Computed values

| compound | symmetry | case | method | remark | result |
|---|---|---|---|---|---|
| La4N3H3(100) surface | No. 10 | 12.0 Å slab | DFT-PBEsol | - | film thickness measured between the outermost atomic centers 10.39 Å; shortest interatomic contact 2.152 Å |
| HfTiO4 | Pc | (010) surface, 5.3 Å film | DFT-PBEsol | - | film thickness measured between the outermost atomic centers 4.372 Å |
| Li4RhH4(001) surface | No. 87 | 4.1 Å slab | DFT-PBEsol | - | film thickness measured between the outermost atomic centers 2.026 Å; shortest interatomic contact 1.703 Å |
| bcc Fe(001) surface | - | 11.2 Å slab | DFT-PBEsol | doubtful | film thickness measured between the outermost atomic centers 9.764 Å |
| HFeSe2 | Pnma | (100) surface, 11.9 Å film | DFT-PBEsol | doubtful | film thickness measured between the outermost atomic centers 10.85 Å; shortest interatomic contact 1.591 Å |
| delta-TiH2(110) surface | - | 7.7 Å slab | DFT-PBEsol | - | film thickness measured between the outermost atomic centers 6.334 Å; shortest interatomic contact 1.782 Å |
| Na3HF2(100) surface | No. 12 | 10.0 Å slab | DFT-PBE | - | film thickness measured between the outermost atomic centers 8.367 Å; shortest interatomic contact 2.246 Å |
| KHg2(110) surface | No. 74 | 10.8 Å slab | DFT (r2SCAN) | - | film thickness measured between the outermost atomic centers 10.10 Å |
| Li2HOI(001) surface | No. 62 | 9.7 Å slab | DFT-PBEsol | - | film thickness measured between the outermost atomic centers 9.044 Å; shortest interatomic contact 0.972 Å |
| ZrCoH3(010) surface | No. 63 | 5.1 Å slab | DFT-PBEsol | - | film thickness measured between the outermost atomic centers 4.114 Å; shortest interatomic contact 1.536 Å |
| trigonal Te(0001) surface | No. 154 | 10.0 Å slab | DFT-PBE | - | film thickness measured between the outermost atomic centers 7.129 Å |
| TlSbSn2O6 | Amm2 | (010) surface, 5.8 Å film | DFT-PBEsol | doubtful | film thickness measured between the outermost atomic centers 7.987 Å |
| Rb2SiF6(110) surface | No. 225 | 9.2 Å slab | DFT (r2SCAN) | doubtful | film thickness measured between the outermost atomic centers 8.208 Å |
| orthorhombic BaH2(100) surface | - | 16.6 Å slab | DFT (r2SCAN) | - | film thickness measured between the outermost atomic centers 15.83 Å; shortest interatomic contact 2.543 Å |
| LaPdGa3(100) surface | No. 119 | 8.5 Å slab | DFT (LDA) | doubtful | film thickness measured between the outermost atomic centers 7.041 Å; shortest interatomic contact 2.445 Å |
| monoclinic NaOH(010) surface | - | 11.8 Å slab | DFT (r2SCAN) | - | film thickness measured between the outermost atomic centers 11.17 Å; shortest interatomic contact 0.960 Å |
| AgHF2(10-10) surface | No. 166 | 5.6 Å slab | DFT-PBE | - | film thickness measured between the outermost atomic centers 4.235 Å; shortest interatomic contact 0.981 Å |
| HfO2(100) surface | No. 137 | 5.3 Å slab | DFT (r2SCAN) | - | film thickness measured between the outermost atomic centers 3.745 Å; shortest interatomic contact 2.024 Å |
| Si2CGe(11-20) surface | No. 160 | 10.1 Å slab | DFT-PBEsol | - | film thickness measured between the outermost atomic centers 10.20 Å; shortest interatomic contact 1.827 Å |
| rock-salt RbH | Fm-3m | (110) surface, 8.4 Å film | DFT-PBEsol | - | film thickness measured between the outermost atomic centers 6.154 Å; shortest interatomic contact 2.812 Å |
| Cs2PtH6(110) surface | No. 225 | 9.4 Å slab | DFT-PBEsol | - | film thickness measured between the outermost atomic centers 8.444 Å; shortest interatomic contact 1.628 Å |
| CdCoTe2(11-20) surface | No. 160 | 6.4 Å slab | DFT-PBEsol | not the ground state | film thickness measured between the outermost atomic centers 4.748 Å |
| CuGaS2(11-20) surface | No. 156 | 5.6 Å slab | DFT-PBEsol | - | film thickness measured between the outermost atomic centers 4.337 Å |
| diaspore (HAlO2) | No. 62 | (110) facet, 6.9 Å slab | DFT-PBE | - | film thickness measured between the outermost atomic centers 7.543 Å; shortest interatomic contact 0.979 Å |